Calculated properties

C49 ZrSi₂ (010)/orthorhombic AlGaN₂ (100) [wurtzite (11-20)] junction by r2SCAN+rVV10 (remark: this method failed a lab check: work of separation) → interfacial work of separation 3.16 J m⁻²
C15 YRh₂ (100)/cubic ZnS (100) junction, fit 2 by r2SCAN+rVV10 (remark: this method failed a lab check: work of separation) → interfacial work of separation 2.95 J m⁻²